First-principles data

Compound  Symmetry  Method  Remark  Result  experimental value
O3-potassium chromium disulfide  -  r2SCAN  -  c<sub>44</sub> 37.44 GPa; maximum local spin moment 2.848 μB; Poisson's ratio (Voigt–Reuss–Hill average) 0.236; v<sub>L</sub> (polycrystal) 6.002 km/s; transverse elastic wave velocity in the polycrystal 3.528 km/s; Debye temperature derived from elastic moduli 426.0 K  ordered moment = 3.04 μB (for Cr, powder neutron diffraction)
TaZrLi  P6<sub>3</sub>/mmc  PET-OMat-S (machine-learned potential)  -  c<sub>44</sub> 34.47 GPa  -
Sn<sub>3</sub>Mg<sub>5</sub>Cs<sub>2</sub>  I4/mmm  PET-OMAD-S (machine-learned potential)  -  c<sub>44</sub> 13.96 GPa  -
PbSn<sub>2</sub>Si  R3m  SevenNet-0 (machine-learned potential)  doubtful: it relaxed to a cell whose proportions differ from the given one's by over 8%  c<sub>44</sub> 7.97 GPa; Poisson's ratio (Voigt–Reuss–Hill average) 0.413; v<sub>L</sub> (polycrystal) 2.850 km/s; transverse elastic wave velocity in the polycrystal 1.096 km/s; Debye temperature derived from elastic moduli 115.1 K  -
ordered AlP<sub>0.5</sub>As<sub>0.5</sub>  R3m  SevenNet-l3i5 (machine-learned potential)  -  c<sub>44</sub> 31.18 GPa; Poisson's ratio (Voigt–Reuss–Hill average) 0.296; empirically predicted hardness H<sub>V</sub> 5.459 GPa; v<sub>L</sub> (polycrystal) 6.434 km/s; transverse elastic wave velocity in the polycrystal 3.465 km/s; Debye temperature derived from elastic moduli 410.8 K  -
GaAl3S6  R-3  SevenNet-l3i5 (machine-learned potential)  -  c<sub>44</sub> 21.38 GPa; Poisson's ratio (Voigt–Reuss–Hill average) 0.291; v<sub>L</sub> (polycrystal) 6.129 km/s; transverse elastic wave velocity in the polycrystal 3.329 km/s; Debye temperature derived from elastic moduli 418.3 K  -
CdZnNCl  P3m1  PBE+D3(BJ)  doubtful  c<sub>44</sub> 1.95 GPa; Poisson's ratio (Voigt–Reuss–Hill average) 0.451  -
ordered BaHf<sub>0.5</sub>Zr<sub>0.5</sub>O<sub>3</sub>  P4/mmm  SevenNet-l3i5 (machine-learned potential)  -  c<sub>44</sub> 83.77 GPa; Poisson's ratio (Voigt–Reuss–Hill average) 0.247; v<sub>L</sub> (polycrystal) 6.279 km/s; transverse elastic wave velocity in the polycrystal 3.640 km/s; Debye temperature derived from elastic moduli 486.2 K  -